Simulation summary

Crystal; Symmetry; System; Theory; Remark; Result
hexagonal Al2B2N2AsP; P-6m2; shear strain of +1.2% between the [11-20] and [0001] directions; PBE+D3(BJ); -; lowest zone-center optical phonon frequency (negative if imaginary) -101.1 cm-1
triclinic Na2VMo2O8; P-1; -; r2SCAN; -; total magnetic moment per atom 0.2 Bohr magnetons per atom
cubic ordered MgSe0.75S0.25; Pm-3m; shear strain of +1.2% between the [001] and [110] directions; PBE; -; "nearest-neighbor distance averaged over all atoms 2.719 angstrom; shortest bond length from Se to its first coordination sphere 2.719 angstrom; distance from Se to its farthest first-shell neighbor 2.719 angstrom"
tetragonal MoGeSi; I4mm; ε_biax = -1.5% in the (001) plane; r2SCAN+rVV10; -; DOS near E_F (about ±0.2 eV) 0.099 states/eV per atom
orthorhombic ZrSi2O6; C222; at a pressure of 4 GPa; BLYP; -; calculated energy band gap 5.1 eV
rhombohedral ordered Ge1.5Si1.5N4; R-3m; -; PBE; -; electron effective mass 0.36 m_e
monoclinic ordered ScCl1.5Br1.5; Pm; -; PBE; doubtful: it includes the strain energy of another functional's geometry; E_f -1.9 eV atom⁻¹
trigonal Y2InAlN4; P3m1; -; PET-OMat-S (machine-learned potential); -; elastic constant C44 31.01 GPa